Calculated properties

When Ti2NbAl2 in Amm2 is calculated with PET-OMAD-S (machine-learned potential) (remark: without LO-TO splitting), the highest zone-center phonon frequency is 293 cm-1. We ran PET-OMat-S (machine-learned potential) on CaIr2SiGe in No. 107 and found that its lowest optical phonon at the zone centre (negative if imaginary) is 117.7 cm⁻¹.